Simulation summary

PBE0-D3(BJ) predicts that gaseous Ta(NtBu)Br3 has a Ta-N internuclear separation (center-ligand) of 1.734 Å, a Ta-Br internuclear separation (center-ligand) of 2.433 Å, an IAO net atomic charge on the central tantalum atom of 1.13 e and a Bader partial charge on the Ta centre of 2.31 e.
ωB97X-D3(BJ) predicts that gaseous Ta(NMe2)⁺ (quartet, cation of: (dimethylamido)tantalum) (remark: a ground state's spin is unsure) has an internuclear separation R(Ta–N) of 1.869 Å.
B3LYP-D4/C-PCM gives the intermediate in the aqueous cleavage of the Ta-N bond of TaO(OH)2-NHTaO(OH)2 (a cluster model of the oxidised surface of a nitride of Ta) by F⁻ (3 further explicit waters, etchant at 1 mol/L, a path on which the metal first binds the new group; at this point: with the bond whole and a new group other than water on the metal) a Ta–N distance to the leaving group of 2.258 Å, a new Ta–F bond length of 1.991 Å and an angle subtended at the central atom by the added group and the leaving group of 84 deg.
ωB97X-D3(BJ) predicts that the gas-phase ligand exchange Ta((CH3)3CN)(N(CH3)2)3 + Si2H6 → TaH((CH3)3CN)(N(CH3)2)2 + CH3N(CH3)SiH2SiH3 has a length of the first reactant's tantalum–nitrogen bond undergoing reaction of 2.00 Å, a MBO(Ta–N) for the reacting bond in the first reactant of 1.06, a first reactant's Hirshfeld charge on tantalum of 0.67 e, a Si–H bond length (reacting bond, second reactant) of 1.49 Å, a second-reactant Mayer bond order for the Si–H bond that undergoes reaction of 0.95 and a Hirshfeld partial charge on Si at the reaction site of the second reactant of 0.2 e.
ωB97X-D3(BJ) predicts that gaseous Ta(NH2)4⁻ (singlet, anion of: tetraamidotantalum) (remark: the ion is at best metastable) has a centre-to-ligand Ta–N distance of 2.061 Å, a N-Ta-N bond angle (min.) of 90 deg and a largest ∠N–Ta–N of 180 deg.